Simulation summary

At the hybrid DFT (HSE06) level, a Si vacancy near the interface of pseudomorphic Ge on Si(001) (0.7 Å into the Si from interface 1, at a site bonded to 2 Ge + 2 Si, Fermi level at the VBM of Ge, against Si) (remark: one site in one model; a nearby site is lower; a lower state of another sort isn't counted; not checked against measurements) shows an E_f (q = 0) of 3.34 eV, an E_f (q = -1) of 3.19 eV and an E_f (q = -2) of 3.36 eV. At the HISS level, H at an interstitial site near the interface between the MoS2 monolayer and its amorphous SiO2 overlayer (0.4 Å into the monolayer MoS2 from interface 2, bonded to 1 O at charge +1, bonded to 1 S at charge -1, Fermi level at the VBM of monolayer MoS2, against H2 molecules) (remark: one site in one model; not checked against measurements) shows an E_f (q = 0) of 1.43 eV and an E_f (q = -1) of 3.31 eV. According to DFT (r2SCAN), near-interface Si_Al in an a-Al2O3/a-InGa3Zn2O8 stack (0.3 Å into the amorphous InGa3Zn2O8 from interface 1, at a site bonded to 5 O, Fermi level at the VBM of amorphous InGa3Zn2O8, against Si and fcc Al) (remark: one site in one model; not checked against measurements) has an E_f (q = +1) of -1.46 eV. According to r2SCAN+rVV10//rev-vdW-DF2, monatomic hydrogen adsorbed on the Si-terminated (112) facet of tetragonal-phase WSi2 after adsorption of 14.5 oxygen atoms per square nanometer (A = 1.24 nm²) (remark: the same calculation in rev-vdW-DF2 missed its lab check on clean surfaces; the surface itself rearranges; the layer rearranges into a lower form than its reference; may include a further rebuilding of the surface) has a formation energy with H2(g) as the reference state of -0.66 eV and a shift in adsorption energy vs. the clean surface (positive if weaker) of 0.03 eV. At the optB88-vdW//rev-vdW-DF2 level, Al(iPr-amd)I adsorbed on Al/Cu-terminated η2-CuAl(001) (axes b < c < a) (iPr-amd: N,N'-diisopropylacetamidinate) (remark: the same calculation in rev-vdW-DF2 missed its lab check) shows a ΔE_form, energy zero set by solid Al and CH4, NH3, HI and H2 gases of 2.19 eV. At the r2SCAN+rVV10//rev-vdW-DF2 level, Ni(iPr-amd) adsorbed on Ni/Si-terminated NiSi(010) (axes b < a < c) (iPr-amd: N,N'-diisopropylacetamidinate) (remark: the same calculation in rev-vdW-DF2 missed its lab check) shows a formation energy taking Ni(s), CH4(g), NH3(g) and H2(g) as the reference states of 4.71 eV. According to RPBE//rev-vdW-DF2, Ta(CH3)3Cl(ads) on Al3Ta(110) (Al-term., 2.9 C2H5/nm² preadsorbed) (A = 1.4 nm²) (remark: the same calculation in rev-vdW-DF2 missed its lab check on clean surfaces) has a formation energy taking Ta(s), CH4(g), HCl(g) and H2(g) as the reference states of 2.28 eV and a shift in adsorption energy vs. the clean surface (positive if weaker) of 0.73 eV. According to HISS, F_O in amorphous In-Zn oxide (In:Zn = 5:1) (O site originally coordinated by Zn (2.07 Å) and three In (2.16, 2.19, 2.33 Å), E_F at the CBM, referenced to ½F2 and ½O2) (remark: a learned potential made the glass; not checked against measurements; one site in one model; includes a lasting rearrangement of the glass) has an E_f (q = +1) of -1.08 eV. At the hybrid DFT (HSE06) level, near-interface Hf_Al in an a-HfO2/a-Al2O3 stack (1.1 Å into the amorphous Al2O3 from interface 1, at a site bonded to 5 O, Fermi level at the VBM of amorphous HfO2, against hcp Hf and fcc Al) (remark: one site in one model; a hybrid's energy for a metal is a doubtful reference; not checked against measurements) shows an E_f (q = +1) of -4.43 eV and an E_f (q = 0) of 0.76 eV. According to RPBE//rev-vdW-DF2, BHN(C(CH3)(NCH3))(CH3) adsorbed on Ru(10-11) (remark: the same calculation in rev-vdW-DF2 missed its lab check; some starts fell apart, so it may be short-lived) has an energy of formation from BH3(g), NH3(g), CH4(g) and H2(g) of 2.57 eV. According to RPBE//rev-vdW-DF2, CH2OH adsorbed on Mo(321) precovered with 1.2 C6H6 per nm² (1.67 nm² cell) (remark: the same calculation in rev-vdW-DF2 missed its lab check on clean surfaces) has a ΔE_form with CH4, H2O and H2 gases as the energy reference of 1.11 eV. At the RPBE//rev-vdW-DF2 level, cyclic surface species [CCHCHCHCH] on the Al termination of Ni2Al3(10-11) (remark: the same calculation in rev-vdW-DF2 missed its lab check) shows an energy of formation from CH4(g) and H2(g) of 6.07 eV. At the hybrid DFT (HSE06) level, interstitial C near the interface of Al2O3 on 4H-SiC(0001) (1.1 Å into the amorphous Al2O3 from interface 1, the Si face, (0001), of 4H-SiC against Al2O3, bonded to 1 Al + 2 O at charge +2, bonded to 3 Al + 1 O at charge -2, Fermi level at the VBM of 4H-SiC, against graphite) (remark: one site in one model; not checked against measurements) shows an E_f (q = +2) of 1.27 eV. According to rev-vdW-DF2, CHCHCCH(O)CH2CHCC on the (100) surface of rhodium (remark: this method missed its lab check) has a ΔE_form with CH4, H2O and H2 gases as the energy reference of 7.73 eV. According to hybrid DFT (HSE06), interstitial Cl in amorphous In-Ga-O with an In/Ga atomic ratio of 2/1 (site where the -1 charge state is a chloride anion, Cl coordinated to one Ga at 2.28 Å and two In at 2.78 and 2.86 Å, E_F at the conduction band edge, with respect to 1/2 Cl2) (remark: a learned potential made the glass; not checked against measurements; one site in one model) has an E_f (q = -1) of -0.20 eV. According to optB88-vdW//rev-vdW-DF2, atomic H adsorbed on Si-terminated PtSi(011) (axes b < a < c) precovered with 15.8 Si per nm² (A = 1.58 nm²) (remark: the same calculation in rev-vdW-DF2 missed its lab check on clean surfaces; the surface itself rearranges; the layer rearranges into a lower form than its reference; an adsorbed state may be short-lived; the search may have missed a lower arrangement of the layer) has a formation energy with H2(g) as the reference state of -0.77 eV and a shift in adsorption energy vs. the clean surface (positive if weaker) of -0.14 eV. According to RPBE//rev-vdW-DF2, the Ru(acac)2 adsorbate on the Al/Ru-terminated RuAl(110) slab (acac: acetylacetonate) (remark: the same calculation in rev-vdW-DF2 missed its lab check) has a formation energy taking Ru(s), CH4(g), H2O(g) and H2(g) as the reference states of 13.46 eV. At the hybrid DFT (HSE06) level, interstitial O near the interfaces of the ZrO2/SiO2/Si(001) structure (0.6 Å into the Si from interface 1, the upper (001) face of Si against SiO2, bonded to 2 Si at charge 0, Fermi level at the VBM of Si, against O2 molecules) (remark: one site in one model; the defect moves or rebonds away from this site; not converged with the cell's size; not checked against measurements) shows an E_f (q = 0) of -4.45 eV. According to DD-PBE0, an O2_i molecule in a-In-Ga-Zn-O at an In:Ga:Zn atomic ratio of 2:1:2 (adjacent to a void, where the charge 0 state is a triplet O2 molecule with no metal bound to either O, Fermi energy at the conduction band edge, relative to gaseous O2) (remark: a learned potential made the glass; not checked against measurements, and a related check on crystals missed; without dispersion; one site in one model) has an E_f (q = -1) of 0.54 eV and an E_f (q = -2) of -0.87 eV. At the hybrid DFT (HSE06) level, Ga on Si's site near the interface of SiO2 on the polar faces of Al0.25Ga0.75N (2.0 Å into the amorphous SiO2 from interface 2, the N face, (000-1), of Al0.25Ga0.75N against SiO2, at a site bonded to 1 N + 3 O, Fermi level at the VBM of Al0.25Ga0.75N, against α-Ga and Si) (remark: one site in one model; a hybrid's energy for a metal is a doubtful reference; not checked against measurements) shows an E_f (q = 0) of 4.22 eV and an E_f (q = -1) of 5.43 eV. At the rev-vdW-DF2 level, Ru/Si-terminated CsCl-type RuSi(110) precovered with 12.3 Si per nm², with RuH(PF3)2 adsorbed (A = 0.97 nm²) (remark: this method missed its lab check on clean surfaces; the surface itself rearranges) shows a formation energy taking Ru(s), HF(g), PH3(g) and H2(g) as the reference states of -5.43 eV and a shift in adsorption energy vs. the clean surface (positive if weaker) of -0.46 eV. At the DFT (r2SCAN) level, O interstitial near the amorphous HfO2/amorphous In2O3 interface (1.1 Å into the amorphous In2O3 from interface 2, bonded to 2 In + 1 O at charge +2, bonded to 1 Hf + 3 In at charge -2, Fermi level at the VBM of amorphous In2O3, against O2 molecules) (remark: one site in one model; includes a wider rearrangement of the stack; the defect moves or rebonds away from this site; not converged with the cell's size; its depth differs with its charge; not checked against measurements) shows an E_f (q = +2) of -0.82 eV. According to hybrid DFT (HSE06), an In vacancy near the Al2O3/As-terminated In0.5Ga0.5As(001) interface (2.3 Å into the In0.5Ga0.5As from interface 2, the lower As-terminated (001) face of In0.5Ga0.5As against Al2O3, at a site bonded to 4 As, Fermi level at the VBM of In0.5Ga0.5As, against tetragonal In) (remark: one site in one model; the defect moves or rebonds away from this site; a hybrid's energy for a metal is a doubtful reference; not checked against measurements) has an E_f (q = +1) of 1.56 eV, an E_f (q = 0) of 2.42 eV and an E_f (q = -1) of 3.29 eV. According to RPBE//rev-vdW-DF2, the SiI2OCH(CH3)2 adsorbate on the Si/Ti-terminated Ti5Si3(0001) facet (remark: the same calculation in rev-vdW-DF2 missed its lab check; the program warned about an electronic state; some starts fell apart, so it may be short-lived) has a formation energy relative to CH4(g), H2O(g), SiH4(g), HI(g) and H2(g) of -0.99 eV.